Computed values

r2SCAN+rVV10 gives the reaction O-H* + Zr(NMe2)4 → O-Zr(NMe2)3* + HNMe2 (first ligand exchange) on Si(100)-(2×1) fully terminated by H–Si–Si–OH dimers, all oriented the same way along the row (in-plane supercell area of 1.18 nm²) (remark: its k-points omit Γ, so the gap may be too wide) a theoretical pre-reaction bandgap of the thin slab with surface states included of 1.55 eV.
r2SCAN+rVV10 predicts that the etch step (*GeH)(*Si)2SiH + F2(g) → (*Si)2SiHF + *GeHF (F2 breaking the Si-Ge dimer bond) on Si0.5Ge0.5(100)(2×1) with two H per dimer (one on each atom) (central Si, starting bonds to H/Si/Si/Ge = 1.49/2.35/2.36/2.46 Å, dissociation of the 2.46 Å bond, 1.22 nm² per cell) (remark: its k-points omit Γ, so the gap may be too wide; one random arrangement of the alloy) has a theoretical pre-reaction bandgap of the thin slab with surface states of 1.68 eV and a theoretical band gap E_g of the thin slab after reaction (surface states included, any gas-phase product removed) of 1.69 eV.
HSE06-D3(BJ)//r2SCAN+rVV10 gives the reaction O-SiH2(NHtBu)* + HCOOH → O-SiH2(O2CH)* + tBuNH2 (co-reactant's ligand exchange; following O-H* + SiH2(NHtBu)2 → O-SiH2(NHtBu)* + tBuNH2; the grafted Si is bonded to one O of the surface) on OH-terminated α-cristobalite SiO2(101) with 4.9 OH nm⁻² as single silanols (in-plane supercell area of 1.63 nm²) a theoretical pre-reaction bandgap of the thin slab with surface states included of 6.12 eV, an energy of the slab's highest occupied state with respect to vacuum prior to reaction of -7.12 eV, a lowest unoccupied eigenvalue of the slab prior to the step (E_vac = 0) of -1.00 eV, a theoretical band gap of the thin slab after the reaction step (surface states included, any gas-phase product removed) of 7.28 eV, a position of the slab's highest filled level on the vacuum scale following the reaction and release of any volatile product of -8.49 eV and a vacuum-aligned lowest empty level of the slab after reaction and purge of any gaseous product of -1.21 eV.